Within r²SCAN+rVV10 on rev-vdW-DF2 geometries, an ordered monolayer of the carboxylic acid C7HF5O2 (R-COOH → RCOO* + H*, R = pentafluorophenyl, H* on a surface anion) on unpassivated (110) face of rutile-structured TiO<sub>2</sub> (packing density 2.61 molecules/nm², 1 per supercell) (remark: not checked against measurements; sensitive to the slab's thickness) is found to have a grafting energy per molecule from the vapour onto the ungrafted surface (favourable when negative) of -2.35 eV.
An ordered monolayer of the carboxylic acid C7HF5O2 (R-COOH → RCOO* + ½ H2, R = pentafluorophenyl) on clean RuAl(110) surface (packing density 3.19 molecules/nm², 2 per supercell) was studied in optB88-vdW on rev-vdW-DF2 geometries (remark: not checked against measurements; r2SCAN+rVV10's magnetism here may be an artefact), where its grafting energy per molecule from the vapour onto the ungrafted surface (favourable when negative) equals -2.01 eV.
Within optB88-vdW on rev-vdW-DF2 geometries, an ordered monolayer of the alcohol C10H5F17O (R-OH → RO* + ½ H2, R = 1H,1H,2H,2H-perfluorodecyl) on adsorbate-free Au(111) surface (packing density 2.75 molecules/nm², 1 per supercell) (remark: not checked against measurements; without the herringbone reconstruction) is found to have a grafting energy per molecule from the vapour onto the ungrafted surface (favourable when negative) of -0.27 eV.
An ordered monolayer of the phosphonic acid C11H23O3P (R-PO(OH)2 → RPO3H* + ½ H2, R = undec-10-enyl) on adsorbate-free W(110) surface (packing density 4.72 molecules/nm², 1 per supercell) was studied in optB88-vdW on rev-vdW-DF2 geometries (remark: not checked against measurements), where its grafting energy per molecule from the vapour onto the ungrafted surface (favourable when negative) equals -4.14 eV.